Computed values

[PBEsol] ZrFeNi3Pd (space group R3m) (remark: doubtful: the cell and its end members may not have kept one structure): mixing energy relative to ZrFeNi4 and ZrFePd4 in the F-43m structure = -2.536 meV/atom
[r2SCAN] ZrFeNiPd3 (space group R3m) (remark: doubtful: the cell and its end members may not have kept one structure): mixing energy relative to ZrFeNi4 and ZrFePd4 in the F-43m structure = -14.82 meV/atom